First-principles data

Compound	Case	Theory	Remark	Energy measured from the AbA BcA registry [meV per unit cell]	Vertical separation between the closest atomic planes of neighboring layers [Å]
parallel bilayer of CdI2-type ZnCl2 on H-MoTe2 in AbA AbC stacking	stacking order: bottom → top, anions: uppercase, in-plane lattices: strained to match	rev-vdW-DF2	not checked against measurements; sensitive to the choice of valence shells	53.92	3.887